Computed values

an S vacancy near the interface of amorphous Al₂O₃ on one-layer MoS₂ (monolayer MoS₂ side of interface 2, 1.5 Å in, site with 3 Mo neighbours) was studied in HSE06+D3(BJ) (remark: one site in one model; a broken-symmetry spin state), where its net spin moment (charge state -1) equals 1 μB, its shortest distance across the vacancy, Mo-Mo (charge state -1) equals 3.09 Å and its largest Hirshfeld spin of one atom, on Mo (charge state -1) equals 0.65 μB.
the product complex (PC) for the ligand exchange RuF₅(g) + Zn(C₂H₅)₂(g) → Ru(C₂H₅)F₄(g) + Zn(C₂H₅)F(g) (spin-3/2 state) was studied in ωB97M-V//ωB97X-D3(BJ) (ωB97X-V for some structures) (remark: not checked against measurements; spin-contaminated), where its enthalpy at 298 K relative to the separated reactants equals -326.3 kJ/mol.
Within r2SCAN+rVV10//rev-vdW-DF2, the elementary step SiIOH* + * → OH* + SiI* on tetragonal WSi₂(112) with Si termination (remark: the same calculation in rev-vdW-DF2 missed its lab check) is found to have an activation barrier from the adsorbed reactant of 0.46 eV.
Within r²SCAN, an O atom (bonded to 1 In, 1 Ga and 1 Zn; 2.70 Å from the defect) at interstitial H (charge -1; as H on metal; nearest metals Zn at 1.6 Å, In at 1.9 Å, Zn at 2.6 Å, Ga at 3.0 Å and In at 3.3 Å) in amorphous form of InGaZnO₄ (remark: such values missed their lab check; a learned potential made the glass; usually not the lowest form at this charge) is found to have a quadrupole coupling C_Q of ¹⁷O of 4.03 MHz and a field-gradient asymmetry η of 0.30.
Within HSE06, the Al adatom defect in free-standing monolayer MoSe₂ (2H phase) (remark: the spin is unsure; may be a broken-symmetry spin state; such sites, shapes and spins missed their lab check) is found to have a net spin moment (charge -1) of 0.0 μB.
The complex formed by B substituting for Si and Hf substituting for Si in beta-silicon nitride (charge 0, C1 but nearly Cs symmetry, local vibrational mode: the 3rd highest of 3, mostly of atoms other than the defect's B, in a phonon gap) was studied in r²SCAN (remark: its lab check passed, but had no case like this; may lie within the host's longitudinal optical band), where its isotope shift of the harmonic wavenumber (¹⁰B in place of ¹¹B at the defect's B) equals 1.4 cm-1.
Within HSE06 on r2SCAN geometries, an O atom (neighbours Ga at 1.86 Å (which has 3 O), In at 2.14 Å (5 O), In at 2.16 Å (6 O); 2.9 Å from the defect) at an O vacancy (charge +1; the missing O was bonded to 1 In, 1 Ga and 2 Zn; nearest metals Ga at 1.8 Å, Zn at 2.2 Å, Zn at 2.3 Å, In at 2.5 Å and Zn at 3.5 Å) in a-In–Ga–Zn–O with cation ratio In:Ga:Zn = 2:1:3 (remark: a learned potential made the glass; this form is never the stable one in HSE06) is found to have a net s spin on the atom (in its PAW sphere) of 0.005 electrons and a net p spin on the atom (in its PAW sphere) of 0.038 electrons.
A neutral vacancy on the Ta sublattice in hexagonal tantalum disilicide (No. 180) (chemical potentials bounded by the elemental phases or spontaneous vacancy formation, competing compounds not considered) was studied in optB86b-vdW on r2SCAN geometries (remark: not checked against measurements), where its formation energy (Ta-rich) equals 3.09 eV and its formation energy (Si-rich) equals 1.73 eV.
the gas-phase protolysis TaF5 + HN(CH3)2 → Ta(N(CH3)2)F4 + HF was studied in r2SCAN-D4//ωB97X-D3(BJ) (remark: the same calculation in ωB97M-V missed its lab check on activation energies; the saddle lies below the separated products), where its activation enthalpy at 298 K (from separated reactants, singlet path) equals 40.5 kJ/mol.
V_Nb-mediated Mn_Nb diffusion in bcc niobium metal (path: the lowest for long-range travel) was studied in RPBE (remark: an unconfirmed saddle; the same calculation in PBEsol missed its lab check), where its migration volume (positive if pressure raises the barrier) equals 5.7 Å³, its slope of the migration barrier with tensile biaxial strain in the (110) plane (minimum over orientations) equals -90 meV/%, its slope of the migration barrier with tensile biaxial strain in the (110) plane (maximum over orientations) equals 30 meV/% and its slope of the migration barrier with tensile strain under uniaxial stress along [100] equals -17 meV/%.
a free pair of neutral osmium and bismuth atoms (lowest electronic state found, relative to the separated-atom limit) was studied in scalar-relativistic Hartree-Fock (remark: not checked against measurements), where its interaction energy (0.45 Å apart) equals 8223.7 eV, its interaction energy (0.5 Å apart) equals 5709.3 eV, its interaction energy (0.6 Å apart) equals 2986.7 eV, its interaction energy (0.7 Å apart) equals 1682.5 eV, its interaction energy (0.8 Å apart) equals 991.3 eV and its interaction energy (0.9 Å apart) equals 606.1 eV.
the Ir vacancy on fcc Ir(210) (ideal cut) was studied in r²SCAN (remark: not checked against measurements; this ideal face wouldn't be stable in equilibrium), where its formation energy (against the bulk) equals -0.22 eV.
the gas-phase ion-pair formation e⁻ + MnBr(CO)2 → Mn(CO)2⁺ + Br⁻ + e⁻ was studied in B2GP-PLYP-D3(BJ)//ωB97X-D3(BJ) (remark: not checked against measurements; spin-contaminated), where its thermochemical threshold energy at 0 K equals 6.60 eV.
the second transition state in the aqueous cleavage of the Ge-O bond of GeF3-OSiH3 (a cluster model of SiGe's oxide) by H2O2 (keeping its O-O bond) (3 further explicit waters, etchant at 1 mol/L, associative path; at this point: Ge-O forms) was studied in ωB97M-V/SMD//B3LYP-D4, where its Ge-O Wiberg bond order (bond to the leaving group) equals 0.68, its intrinsic atomic orbital charge on the central Ge equals 1.85 e, its intrinsic atomic orbital charge on the leaving O equals -0.97 e and its Ge-O Wiberg bond order (forming bond) equals 0.05.
Within BEEF-vdW on rescaled rev-vdW-DF2 geometries, Al_Si in CoSi₂(110) (Co/Si-terminated, site depth 1.9 Å) (remark: the same calculation in rev-vdW-DF2 missed its lab check on pure metals) is found to have a substitution energy (Al taken from solid Al, Si returned to solid Si) of 0.05 eV and a segregation energy (from the like site 3.8 Å deep, negative if this site is favored) of 0.01 eV.
Within r²SCAN, Ca in an interstitial position in bixbyite indium(III) oxide (No. 206) (ground-state configuration along the migration path) (remark: not checked against measurements) is found to have a relaxation volume (charge +2, Fermi level at the valence band top) of 16.2 Å³ and a relaxation volume (charge +2, Fermi level at the conduction band bottom) of 27.0 Å³.
H2O adsorbed on bare monoclinic HfO2(-111) (coverage 0.76 per nm², reacted: split into OH (on Hf) and H (on O), 1 O-H bond opened) was studied in r2SCAN+rVV10 (remark: other products may be lower), where its reactive adsorption energy from the gas (negative if exothermic) equals -1.67 eV.
Within r²SCAN, GaAs (F-43m) with Te on 3.12% of the As sites (6.9×10²⁰ cm⁻³) (periodic array of neutral dopants, at the undoped r2SCAN lattice) (remark: the same calculation in HSE06 missed its lab check) is found to have a change from spin-orbit coupling in the optical effective mass (undoped host with as many electrons in rigid bands) of 0.0 %.
The reaction [C2H3O2]* + HfCl4 → Cl* + [C2H3O2]HfCl3 at a full inhibitor layer of acetic acid (bound by AcOH + OH* → C2H3O2* + H2O; 0.7 per nm²) on model SiOCH: methylated a-SiO₂, 2.8 Si-CH₃ nm⁻², 1.4 OH nm⁻² (cell footprint 1.45 nm², gas pressure set to 10 Pa) was studied in transition-state theory on optB88-vdW//r2SCAN+rVV10 (remark: not checked against measurements; one patch of a glass that a learned potential made; the slab may have a lower form; with estimated vibrations), where its log10 of the net rate per site in s⁻¹, ignoring competing reactions (150 °C) equals -4.1, its log10 of the net rate per site in s⁻¹, ignoring competing reactions (250 °C) equals -3.4 and its log10 of the net rate per site in s⁻¹, ignoring competing reactions (350 °C) equals -3.1.
Within ωB97M-V//ωB97X-D3(BJ), gaseous AlH2Ph (name: dihydrido(phenyl)aluminium) (remark: not checked against measurements) is found to have a vertical ionization energy of 9.23 eV, an adiabatic ionization energy of 8.92 eV, a vertical electron affinity of 0.13 eV, an adiabatic electron affinity of 0.32 eV and an anion vertical detachment energy of 0.93 eV.
Within ωB97M-V//r2SCAN+rVV10, benzotriazole adsorbed on bare Si(100), with buckled dimers (p(2×2)) (coverage 0.85 per nm², intact) (remark: the same calculation in r2SCAN+rVV10 missed its lab check) is found to have an adsorption energy (negative if bound) of -2.47 eV.
The removal of one surface atom as GeO(g) on Si0.5Ge0.5(100)-(2×1), with one H on each dimer atom, after adsorbing 13.1 O per nm² (1.23 nm² cell) was studied in HSE06//r2SCAN+rVV10 (remark: not checked against measurements; a rebuilt layer, which a real surface needn't reach; an upper bound; one random arrangement of the alloy), where its removal energy (at the easiest site found, with any ligands taken from the surface) equals 4.02 eV.
Ge substituting for B in cubic boron arsenide (No. 216) (charge +1, atom: As with 3 B at 2.05 Å and 1 Ge at 2.32 Å, 2.3 Å from the defect) was studied in r2SCAN ΔSCF (remark: such values missed their lab check), where its core-level As 3d binding-energy shift (relative to the perfect crystal) equals 0.60 eV, its initial-state part of the As 3d shift (relative to the perfect crystal) equals 0.67 eV and its final-state (screening) part of the As 3d shift (relative to the perfect crystal) equals -0.07 eV.
Within ωB97M-V//PBE0-D3(BJ), the gas-phase reaction Sc(NH2)3 → Sc(NH2)2 + NH2 (remark: not checked against measurements) is found to have a bond dissociation enthalpy at 298 K of 429.4 kJ/mol, a Gibbs energy of reaction at 298 K and 1 bar of 380 kJ/mol, a Gibbs energy of reaction at 500 K and 1 bar of 347 kJ/mol and a Gibbs energy of reaction at 700 K and 1 bar of 315 kJ/mol.
Within PBEsol on r2SCAN geometries, W on Si's site in NiSi (Pnma) (remark: not checked against measurements) is found to have a solution energy (against bulk W and bulk Si) of 3.30 eV.
HCl on the fluorinated (111) surface of bixbyite Y₂O₃ carrying 3.1 bridging F atoms per nm² (non-dissociative adsorption, θ = 0.52 nm⁻²) was studied in r2SCAN+rVV10 (remark: at best metastable, as a reacted form is lower in r2SCAN+rVV10), where its net Bader charge on the adsorbate equals -0.01 e and its vacuum level shift on adsorption equals -0.20 eV.
Within rev-vdW-DF2, cyclo[CH₂CH₂CH₂CH₂CH₂CH₂CH₂CH]_ads → cyclo[CH₂CH₂CH₂CH₂CH₂CH₂CHCH]_ads + H_ads at the rhodium (111) surface (remark: this method missed its lab check) is found to have an activation barrier from the adsorbed reactant of 0.32 eV.
Within LDA on r2SCAN+rVV10 geometries, the 180° domain wall on (10-10) in wurtzite Ga0.917Y0.083N (the zigzag inversion boundary IDB*, one random arrangement of 216 sites) (remark: not checked against measurements) is found to have a wall energy of 264 mJ/m² and a mean barrier for the wall to move one step, held flat of 526 mJ/m².
a (102)-oriented orthorhombic Rh₂Si surface (No. 62) (outer planes as cut: Rh/Rh/Rh/Si at depths of 0.0/0.4/0.9/1.1 Å, axes: 5.5 × 3.9 × 7.4 Å) was studied in optB88-vdW//rev-vdW-DF2 (remark: not checked against measurements), where its work function equals 4.9 eV.
the gas-phase dissociative ionization e⁻ + SiH2(SiMe3) → SiH(SiMe3)⁺ + H + 2 e⁻ was studied in ωB97M-V//ωB97X-D3(BJ) (remark: not checked against measurements), where its thermochemical threshold energy at 0 K equals 10.43 eV.
Within HSE06 on r2SCAN+rVV10 geometries, ZrO₂ with the monoclinic P21/c structure, Sr acceptors on 6.25% of the cation sublattice, O-site vacancies (3.12%) providing charge compensation (epitaxial constraint: polar phase (001), biaxial strain 0%, orientation of lowest energy for this phase, 1 SQS, Zr₃₀Sr₂O₆₂) (remark: not checked against measurements) is found to have a calculated band gap (counting any defect levels) of 4.9 eV.
Interstitial He at the intrinsic stacking fault on (111) in AlP (F-43m) (charge 0, relative to its lowest site in the bulk) was studied in PBEsol on rescaled r2SCAN geometries (VASP) (remark: not checked against measurements), where its site energy (1.7 Å from the fault's middle towards the anion face, beside 3 Al and 3 P) equals -0.188 eV.